Calculations on an O atom (bonded to 2 In and 1 Ga; to 3 In and 1 Ga without the defect; 2.07 Å from the defect) at an O vacancy (charge +2; the missing O was bonded to 4 In; nearest metals In at 2.1 Å, In at 2.2 Å, In at 2.5 Å, In at 2.7 Å and Ga at 3.7 Å) in amorphous oxide of In and Ga in the atomic ratio 1:1 with LAK on r2SCAN geometries (remark: such values missed their lab check; a learned potential made the glass) yield a ¹⁷O quadrupole coupling constant (C_Q) of 4.44 MHz.
Calculations on Cr incorporated on the Ga sublattice (Cr_Ga) in InGaZnO₄ (indium gallium zinc oxide) (P2/m, No. 10) (ordered cation arrangement, net magnetization 1 μB (q = +2), 2 μB (q = +1)) with HSE06 (remark: the carrier changes its orbital on the way; such barriers missed their lab check, and real ones can be far lower) yield a classical electron capture barrier at charge +2 from the configuration coordinate diagram of 0.50 eV, a ΔE_b for e⁻ capture (Marcus), initial charge state +2 of 0.55 eV, a classical hole trapping barrier from configuration-coordinate potential energy curves, defect charge +1 before capture of 0.09 eV and a hole capture barrier from Marcus theory (initial charge state +1) of 0.09 eV.
With ωB97M-V without VV10//ωB97X-D3(BJ), we obtain for gaseous Cu(NEt2) (name: (diethylamido)copper) (remark: not checked against measurements) a static electronic polarizability (α_xx + α_yy + α_zz)/3 of 13.6 Å3.
Calculations on the tetragonal polymorph (P42/nmc) of HfO₂ alloyed with cerium on 12.5% of the metal sites with the solute atoms clustered next to one another (fully relaxed Hf₂₈Ce₄O₆₄ supercell) with r2SCAN+rVV10 (remark: the tetragonal cell is distorted, and is tetragonal only on average) yield a pseudocubic lattice parameter, shortest axis of 5.103 Å, a length of the middle pseudocubic axis of 5.103 Å and a longest pseudocubic lattice constant of 5.236 Å.
Calculations on TlS (thallium monosulfide) (R3̄m, No. 166) (after r2SCAN structural relaxation) with r2SCAN + Boltzmann transport with a constant mean free path (remark: not checked against measurements; without dispersion, so weakly bound layers or chains may lie too far apart; its Fermi surface is small, so slight doping could change this greatly; it has a gap, or nearly one, in some functional, so may be no metal) yield a transverse orbital magnetoresistance Δρ/ρ at Bλ = 100 T nm (averaged over three axes) of 3.9 %, a transverse orbital magnetoresistance Δρ/ρ at Bλ = 1000 T nm (averaged over three axes) of 210 %, an orbital Δρ_∥/ρ_0 averaged over three axes at Bℓ = 100 T·nm of 0.80 % and an orbital Δρ_∥/ρ_0 averaged over three axes at Bℓ = 1000 T·nm of 11 %.
With transition-state theory on optB88-vdW//r2SCAN+rVV10, we obtain for the reaction Hf(NMe2)4 → C8H23HfN4* + H* (by C-H scission; Hf(NMe2)4 = tetrakis(dimethylamido)hafnium) at a full inhibitor layer of (dimethylamino)trimethylsilane (bound by SiMe3(NMe2) + H* → SiC3H9* + C2H7N; 2.5 per nm²) on disordered RuO2 layer on Ru(0001), with 3.8 OH per nm² (a model of ruthenium's native oxide) (1.57 nm² cell, gas at 10 Pa) (remark: not checked against measurements; its electronic state is in doubt; one patch of a glass that a learned potential made; with estimated vibrations) a log k (base 10, k in s⁻¹) for the surface reaction from the adsorbed state at 250 °C of -3.9.
Calculations on tetragonal (P42/nmc) Hf0.5Zr0.5O2 with Ti on 6.25% of the cation sites (clamped to the polar phase's (111) plane at -1% biaxial strain, in its own lowest orientation, one quasi-random Hf15Zr15Ti2O64 cell) with r2SCAN+rVV10 (remark: the tetragonal cell is distorted, and is tetragonal only on average) yield a cell volume normalized per cation site of 33.52 Å3 and an average biaxial film stress σ_f (compressive negative) of 0.1 GPa.
With PBE0-D3(BJ)/SMD//B3LYP-D4 with no outer waters, we obtain for the aqueous conversion of [RuO2(OH)(H2O)2]⁺ (trigonal bipyramidal, singlet) to [RuO(OH)3(H2O)2]⁺ (octahedral, singlet) (H₂O(l) used to balance the equation) (remark: not checked against measurements; a closed shell was kept, though an open one is lower) a standard-state Gibbs free energy change (25 °C) of 22.8 kJ/mol.